r2SCAN meta-GGA run on Rb2KTaSe4 (P-1) finished: net magnetic moment = 0.0 μB per atom
r2SCAN meta-GGA run on Ti2AgC (P63/mmc) finished: net magnetic moment = 0.1 μB per atom
r²SCAN+rVV10 run on Cs2SnSe3 (Cmcm) finished: net magnetic moment = 0.0 μB per atom
r2SCAN meta-GGA run on Na3Sr2IrO6 (C2/m) finished: net magnetic moment = 0.0 μB per atom
r²SCAN+rVV10 run on Cs4Co2Fe2O9 (P-3) finished: net magnetic moment = 0.0 μB per atom
r²SCAN+rVV10 run on RbTe2O6 (Fd-3m) finished: net magnetic moment = 0.0 μB per atom
r2SCAN meta-GGA run on IrBe5 (F-43m) finished: net magnetic moment = 0.0 μB per atom
r²SCAN+U run on RbCuFeF7 (Amm2) finished: net magnetic moment = 0.0 μB per atom
HSE06 hybrid DFT run on tellurium(IV) oxide (P42/mbc) finished: net magnetic moment = 0.0 μB per atom
r2SCAN meta-GGA run on K2PdRhF6 (P4/m) finished: net magnetic moment = 0.0 μB per atom
r²SCAN+U+rVV10 run on TiCl2F (I41md) (remark: the magnetic order is undecided) finished: net magnetic moment = 0.2 μB per atom
r²SCAN+rVV10 run on Cs4RaSbBr3 (R3m) finished: net magnetic moment = 0.0 μB per atom
r2SCAN meta-GGA run on Li7Cu2Si (Imma) finished: net magnetic moment = 0.0 μB per atom
HSE06 hybrid DFT run on InHfTaO6 (P312) finished: net magnetic moment = 0.0 μB per atom
r2SCAN meta-GGA run on La2Au2In (P4/mbm) finished: net magnetic moment = 0.0 μB per atom
r²SCANh run on Mg2Sn2SbP3 (C2) finished: net magnetic moment = 0.0 μB per atom
GGA-PBE run on K3Cu3As2 (R-3m) finished: net magnetic moment = 0.0 μB per atom
r2SCAN meta-GGA run on NaCu4Te4 (P-6m2) finished: net magnetic moment = 0.0 μB per atom
r²SCAN+rVV10 run on Rb2AsTe2 (P-1) finished: net magnetic moment = 0.0 μB per atom
HSEsol run on KAgSe (P4/nmm) finished: net magnetic moment = 0.0 μB per atom
r²SCAN+U+rVV10 run on MnSiO3 (P21/c) finished: net magnetic moment = 0.0 μB per atom
r2SCAN meta-GGA run on SmMnCoSiC (Amm2) (remark: 4f moments left out) finished: net magnetic moment = 0.0 μB per atom
HSEsol run on YAgSe2 (R-3m) finished: net magnetic moment = 0.0 μB per atom
r²SCAN+D4 run on antimony(III) fluoride (Ama2) finished: net magnetic moment = 0.0 μB per atom
r2SCAN meta-GGA run on strontium tungsten oxide (Cmcm) finished: net magnetic moment = 0.0 μB per atom
r2SCAN meta-GGA run on K2AgF6 (I4/mmm) finished: net magnetic moment = 0.0 μB per atom
r2SCAN meta-GGA run on CaSbO2Cl (Cmcm) finished: net magnetic moment = 0.0 μB per atom
r2SCAN meta-GGA run on NaScHfO4 (Amm2) finished: net magnetic moment = 0.0 μB per atom
r²SCAN+U run on Na5Fe3O8 (P2/m) (remark: the magnetic order is undecided) finished: net magnetic moment = 0.0 μB per atom
r2SCAN meta-GGA run on Y2Ni2Sn (P4/mbm) finished: net magnetic moment = 0.0 μB per atom
GGA-PBEsol run on V4CoGe3 (P-31m) (remark: the magnetic order is undecided) finished: net magnetic moment = 0.0 μB per atom
GGA-PBE run on LiVCl3 (P63/mmc) finished: net magnetic moment = 0.0 μB per atom